LDA on r2SCAN+rVV10 geometries predicts that a freestanding TiO$_2$ thin film with (110) surfaces and 5 cation layers derived from the orthorhombic α-PbO$_2$-type structure (Pbcn) (indices in the a, b, c = 4.5, 5.5, 4.9 Å setting, adsorbate-free) (remark: not checked against measurements; these methods wrongly put other TiO2 phases below rutile) has a total energy referenced to the bulk rutile structure (space group P42/mnm) of 231.9 meV per cation and a bulk transformation energy from rutile (P42/mnm) to the polymorph from which the slab was cut of -28.2 meV per cation.